Calculated properties

Calculations on thermal ALD of Ni on Ni(111) from Ni(CH2CHCH2)Cp, then H2 (doses: 10 Pa for 2 s then 100 Pa for 10 s, with 5 s purges) with a mean-field microkinetic model on r2SCAN+rVV10//rev-vdW-DF2 (worse than guessing on published processes) (remark: this model missed its lab check; the model has no sink for the precursor's carbon, so any that stays limits growth; self-limited growth, with solid C favoured) yield a net areal density of Ni atoms added per cycle at 200 °C of 0.55 atoms/nm².